1. a-InGaZnO (In:Ga:Zn = 1:1:2), O atom (bonded to 1 In and 3 Zn; 2.50 Å from the defect) at interstitial H (charge -1; as H on metal; nearest metals Zn at 1.8 Å, Zn at 1.8 Å, Zn at 2.5 Å, Zn at 2.7 Å and In at 3.0 Å): r2SCAN meta-GGA (remark: such values missed their lab check; a learned potential made the glass; usually not the lowest form at this charge) ¹⁷O quadrupolar coupling constant C_Q 3.76 MHz, quadrupole asymmetry parameter η 0.54
2. Ga_Al centre near the interface of Al2O3-capped Al0.25Ga0.75N(0001), 1.7 Å into the amorphous Al2O3 from interface 1, the Ga face, (0001), of Al0.25Ga0.75N against Al2O3, at a site bonded to 5 O, Fermi level at the VBM of Al0.25Ga0.75N, against α-Ga and fcc Al: HISS (remark: one site in one model; a hybrid's energy for a metal is a doubtful reference; not checked against measurements) defect formation energy in charge state 0 2.82 eV, defect formation energy in charge state -1 8.23 eV, defect formation energy in charge state -2 12.44 eV
3. the aqueous cleavage of the Si-Si bond of SiF3-SiH2CH3 (a cluster model of carbon-doped silicon) by HF2⁻, 3 further explicit waters, etchant at 1 mol/L, associative path: DLPNO-CCSD(T)/CBS//B3LYP-D4 plus ωB97M-V/SMD solvation (remark: this method missed its lab check) Gibbs free energy of the first transition state (Si-F bond formation) relative to the separated reactants at 25 °C 16.6 kJ mol⁻¹, ΔG of the first intermediate (adduct) vs. separated reactants at 25 °C -6.6 kJ mol⁻¹, ΔG‡ of TS2 (Si–F bond making with H transfer, 25 °C) measured from the separated reactants 28.7 kJ mol⁻¹, ΔG(separated reactants → adduct Int2) at 25 °C 22.5 kJ mol⁻¹, Gibbs energy of the third transition state relative to the separated reactants (Si-Si breaks and 2 H transfers, 25 °C) 87.5 kJ/mol, product-complex free energy at 25 °C, referenced to the free reactants -149.8 kJ mol⁻¹
4. a Si vacancy with added 3 H near the interface of SiO2 on 4H-SiC(11-20), 2.3 Å into the 4H-SiC from interface 1: HISS (remark: one site in one model; the defect moves or rebonds away from this site; its rebonding leaves an atom further out short of a bond; not checked against measurements) −ΔE for the capture of 3 free H atoms, with q = +1 before and after capture 9.21 eV, binding energy (positive if bound) relative to 3 free H atoms (Fermi level at the VBM of 4H-SiC) 8.03 eV, binding energy (positive if bound) relative to 3 free H atoms (Fermi level at mid-gap of 4H-SiC) 11.13 eV